{"formula": "amorphous Si3N4 with F and NH surface densities of 4.3 and 4.3 nm⁻², respectively", "case": "etch step (*N)2(*NH)SiF + HF(g) → (*N)2SiF2···*NH2 (HF adding across the Si-N back bond (to *NH)), reactive Si (initial bond lengths to F, N, N, N of 1.59, 1.69, 1.80, 1.84 Å), 1.16 nm² supercell", "xc": "r2SCAN+rVV10", "remark": "one patch of a glass that a learned potential made; one site of one small amorphous model; the surface is metastable, as it has a lower form", "transition-state Hirshfeld charge of the reacting nitrogen atom [e]": -0.26, "transition-state Hirshfeld charge of the reacting fluorine atom [e]": -0.20, "transition-state Hirshfeld charge of the reacting hydrogen atom [e]": 0.12}